First-principles data

1. Pnma CaTiO3(001) on an I-42d CuInS2(110) substrate: r2SCAN+rVV10 with HSE06 band edges valence band offset of CaTiO3 with respect to CuInS2 -2.53 eV, conduction band offset of CaTiO3 with respect to CuInS2 0.21 eV
2. Pnnm In4Te3(100) on a P6_3/mmc BaAgP(0001) substrate: r2SCAN+rVV10 with HSE06 band edges valence band offset of In4Te3 with respect to BaAgP -0.18 eV, conduction band offset of In4Te3 with respect to BaAgP -0.45 eV
3. F-43m GaAs(111)B on a F-43m InP(111)A substrate, lattice match 3: HSE06 (remark: not checked against measurements) valence band offset of GaAs with respect to InP 0.37 eV, conduction band offset of GaAs with respect to InP 0.32 eV; vs observed: the interface of InP with GaAs: conduction band offset 0.43 eV (in size)
4. P-4m2 AlGaAs2(100) [zincblende (110)] on an I-42d CdSiAs2(110) substrate: r2SCAN+rVV10 with dielectric-dependent hybrid r2SCAN band edges (remark: not checked against measurements) valence band offset of AlGaAs2 with respect to CdSiAs2 -0.10 eV, conduction band offset of AlGaAs2 with respect to CdSiAs2 0.21 eV
5. P31c Si3N4(10-10) on a C2/m Ga2O3(100) substrate: r2SCAN+rVV10 with HSE06 band edges valence band offset of Si3N4 with respect to Ga2O3 1.82 eV, conduction band offset of Si3N4 with respect to Ga2O3 3.80 eV
6. F-43m ZnSe(110) on C2/m As2Te3(201): r2SCAN+rVV10 with HSE06 band edges valence band offset of ZnSe with respect to As2Te3 -0.85 eV, conduction band offset of ZnSe with respect to As2Te3 0.82 eV
7. Pmc21 AlInN2(100) [wurtzite (11-20)] on P31c Si3N4(10-10): r2SCAN+rVV10 with HSE06 band edges valence band offset of AlInN2 with respect to Si3N4 0.74 eV, conduction band offset of AlInN2 with respect to Si3N4 -2.88 eV
8. P63/mmc MoS2(0001) on Fm-3m CaTe(100): r2SCAN+rVV10 with HSE06 band edges valence band offset of MoS2 with respect to CaTe -0.83 eV, conduction band offset of MoS2 with respect to CaTe -1.40 eV